Simulation summary

formula; symmetry; method; result
PtRhFeMo; I4̄m2, no. 119; r2SCAN; "mean Bader charge on molybdenum atoms 0.92 e; mean Bader charge on iron atoms 0.53 e; mean Bader charge on rhodium atoms -0.48 e; mean Bader charge on platinum atoms -0.97 e"
In₆PtGe₂O₉; Fm3̄m, no. 225; r2SCAN; "mean Bader charge on platinum atoms -1.36 e; mean Bader charge on indium atoms 1.40 e; mean Bader charge on germanium atoms 2.44 e; mean Bader charge on oxygen atoms -1.32 e"
Ga₃RhSc₄; P4/mmm, no. 123; r2SCAN; "mean Bader charge on scandium atoms 1.44 e; mean Bader charge on rhodium atoms -1.77 e; mean Bader charge on gallium atoms -1.34 e"
Na2LiAgCl4; Imma; r2SCAN; "mean Bader charge on sodium atoms 0.88 e; mean Bader charge on lithium atoms 0.93 e; mean Bader charge on silver atoms 0.61 e; mean Bader charge on chlorine atoms -0.82 e"
C₁₄H₁₅NO₂; Aea2, no. 41; r2SCAN+rVV10; "mean Bader charge on carbon atoms 0.17 e; mean Bader charge on hydrogen atoms 0.08 e; mean Bader charge on oxygen atoms -1.17 e; mean Bader charge on nitrogen atoms -1.31 e"
Pa₂NiLiS₅; Cmc2₁, no. 36; r2SCAN; "mean Bader charge on lithium atoms 0.90 e; mean Bader charge on nickel atoms 0.33 e; mean Bader charge on protactinium atoms 2.15 e; mean Bader charge on sulfur atoms -1.11 e"
La2CuAsS5; Cmc21; r2SCAN; "mean Bader charge on lanthanum atoms 1.90 e; mean Bader charge on copper atoms 0.45 e; mean Bader charge on arsenic atoms 0.88 e; mean Bader charge on sulfur atoms -1.03 e"
Tl2ZrCl5F; I4mm; r2SCAN+rVV10; "mean Bader charge on thallium atoms 0.81 e; mean Bader charge on zirconium atoms 2.53 e; mean Bader charge on chlorine atoms -0.68 e; mean Bader charge on fluorine atoms -0.73 e"
OsNiAcO₆; P312, no. 149; r2SCAN+U; "mean Bader charge on nickel atoms 1.38 e; mean Bader charge on actinium atoms 2.43 e; mean Bader charge on osmium atoms 2.75 e; mean Bader charge on oxygen atoms -1.09 e"
In₃Mg₉Ba₂; C2/c, no. 15; r2SCAN; "mean Bader charge on barium atoms 1.00 e; mean Bader charge on magnesium atoms 0.90 e; mean Bader charge on indium atoms -3.10 e"
Ga₃Au₅Ca₂; P4̄m2, no. 115; r2SCAN; "mean Bader charge on calcium atoms 1.48 e; mean Bader charge on gold atoms -0.64 e; mean Bader charge on gallium atoms 0.08 e"
CoNiCuSe₄; Imma, no. 74; r2SCAN; "mean Bader charge on copper atoms 0.45 e; mean Bader charge on nickel atoms 0.53 e; mean Bader charge on cobalt atoms 0.60 e; mean Bader charge on selenium atoms -0.40 e"
AgPd₆Ni₂; P6̄m2, no. 187; r2SCAN; "mean Bader charge on nickel atoms 0.35 e; mean Bader charge on palladium atoms -0.14 e; mean Bader charge on silver atoms 0.12 e"
Ta2V3Rh; P63/mmc; r2SCAN; "mean Bader charge on tantalum atoms 0.59 e; mean Bader charge on vanadium atoms 0.26 e; mean Bader charge on rhodium atoms -1.96 e"
RhPt9Al2; P4/mmm; r2SCAN; "mean Bader charge on rhodium atoms 0.31 e; mean Bader charge on platinum atoms -0.52 e; mean Bader charge on aluminum atoms 2.19 e"
Rb₅H₄Cl; Immm, no. 71; r2SCAN+rVV10; "mean Bader charge on rubidium atoms 0.79 e; mean Bader charge on hydrogen atoms -0.78 e; mean Bader charge on chlorine atoms -0.85 e"
V₃AsN; Cmcm, no. 63; r2SCAN; "mean Bader charge on vanadium atoms 1.07 e; mean Bader charge on arsenic atoms -1.47 e; mean Bader charge on nitrogen atoms -1.75 e"
VO₂Te; C2/m, no. 12; r2SCAN+U; "mean Bader charge on vanadium atoms 1.82 e; mean Bader charge on oxygen atoms -1.29 e; mean Bader charge on tellurium atoms 0.76 e"
AgYSrF₆; P3̄1c, no. 163; r2SCAN; "mean Bader charge on silver atoms 0.77 e; mean Bader charge on strontium atoms 1.75 e; mean Bader charge on yttrium atoms 2.38 e; mean Bader charge on fluorine atoms -0.82 e"
SrRh2Sn2; I4/mmm; r2SCAN; "mean Bader charge on strontium atoms 1.42 e; mean Bader charge on rhodium atoms -0.75 e; mean Bader charge on tin atoms 0.04 e"
Zn₂MgBa₆; Immm, no. 71; r2SCAN; "mean Bader charge on barium atoms 0.79 e; mean Bader charge on magnesium atoms -1.55 e; mean Bader charge on zinc atoms -1.39 e"
Zn₂RhBa₂; C2/m, no. 12; r2SCAN; "mean Bader charge on barium atoms 1.13 e; mean Bader charge on rhodium atoms -1.24 e; mean Bader charge on zinc atoms -0.51 e"
Na2S2O8; P-1; r2SCAN; "mean Bader charge on sodium atoms 0.91 e; mean Bader charge on sulfur atoms 4.00 e; mean Bader charge on oxygen atoms -1.23 e"
Fe2Sn13; P-1; r2SCAN; "mean Bader charge on iron atoms -0.22 e; mean Bader charge on tin atoms 0.03 e"
PdPt5Cu4; P4/mmm; r2SCAN; "mean Bader charge on palladium atoms 0.13 e; mean Bader charge on platinum atoms -0.35 e; mean Bader charge on copper atoms 0.41 e"
burpalite (ZrCaNa₂Si₂O₇F₂); -; r2SCAN; "mean Bader charge on sodium atoms 0.90 e; mean Bader charge on calcium atoms 1.65 e; mean Bader charge on zirconium atoms 2.79 e; mean Bader charge on silicon atoms 3.32 e; mean Bader charge on oxygen atoms -1.60 e; mean Bader charge on fluorine atoms -0.84 e"
CsRb2ZrCl8; P2/m; r2SCAN+rVV10; "mean Bader charge on cesium atoms 0.90 e; mean Bader charge on rubidium atoms 0.86 e; mean Bader charge on zirconium atoms 2.45 e; mean Bader charge on chlorine atoms -0.63 e"
AuMg₅; Cmcm, no. 63; r2SCAN; "mean Bader charge on magnesium atoms 0.71 e; mean Bader charge on gold atoms -3.53 e"
C₁₀H₁₀BrClN₂OS; P1̄, no. 2; r2SCAN+rVV10; mean Bader charge on chlorine atoms -0.32 e
Pt₁₄FeCr; P4/mmm, no. 123; r2SCAN; "mean Bader charge on chromium atoms 1.21 e; mean Bader charge on iron atoms 1.06 e; mean Bader charge on platinum atoms -0.16 e"
Hf4NbZn5; P4/mmm; r2SCAN; "mean Bader charge on hafnium atoms 1.10 e; mean Bader charge on niobium atoms 0.51 e; mean Bader charge on zinc atoms -0.98 e"
Ba2(PO4)Br; P21/c; r2SCAN; "mean Bader charge on barium atoms 1.65 e; mean Bader charge on phosphorus atoms 3.85 e; mean Bader charge on oxygen atoms -1.58 e; mean Bader charge on bromine atoms -0.82 e"